Simulation summary

GeSeTe (space group Pmm2, no. 25) by r2SCAN+rVV10 -> ΔH_f -0.10 eV/atom
Ir₂La₆Se₃Te (space group C2/m, no. 12) by r2SCAN+rVV10 -> mean interband ε″ (800–2500 nm) 16
C₁₆H₂₀Br₄CdN₆O₈ (space group P1̄, no. 2) by r2SCAN+rVV10 -> calculated smallest valence-to-conduction band separation at the same k-point 3.93 eV
AgAuCl6 (space group C2/m) by r2SCAN+rVV10 -> electron m* (∥ a) 0.22 m_0, out-of-plane (⊥ ab) electron effective mass m* 17 m_0, conduction-band effective mass along b 24 m_0